Computed values

Task: estimate the DD-PBE0 on HSE06 geometries result for the C(N)-Zr(Al) complex in wurtzite AlN (#186) (charge +1, spin 1/2, about C3v symmetry, nucleus: Al with 3 N at 1.87 to 1.89 Å and 1 C at 1.97 Å, 1.97 Å from the atom with the most spin, mean of 3 alike) (remark: the isotropic part lacks core polarization).
Answer: ²⁷Al Fermi contact coupling A_iso -23.0 MHz and ²⁷Al anisotropic hyperfine constant b (A∥ = a + 2b) 1.79 MHz

Q: What does PBEsol on HSE06 geometries give for the Al(Hf)-F(O) complex in ZrHfO4 (#7) (polar orthorhombic phase, Hf and Zr in alternate (001) planes, charge -1, spin 1/2, on the O site with 2 Hf and 1 Zr at a mean 2.11 Å, about C1 symmetry, nucleus: Al with 5 O at 1.89 to 2.00 Å and 1 F at 1.93 Å, part of the defect, 4.05 Å from the atom with the most spin) (remark: the isotropic part lacks core polarization)?
A: The ²⁷Al Fermi contact coupling A_iso is 0.83 MHz and the ²⁷Al anisotropic hyperfine constant b (A∥ = a + 2b) is 0.18 MHz.

Task: estimate the DD-PBE0 on HSE06 geometries result for the Si(Al)-Zn(Al) complex in corundum (Al2O3) (charge +1, spin 1/2, about C1 symmetry, nucleus: Al with 6 O at 1.85 to 1.97 Å, 1.86 Å from the atom with the most spin) (remark: the isotropic part lacks core polarization).
Answer: ²⁷Al Fermi contact coupling A_iso -11.8 MHz and ²⁷Al anisotropic hyperfine constant b (A∥ = a + 2b) -0.42 MHz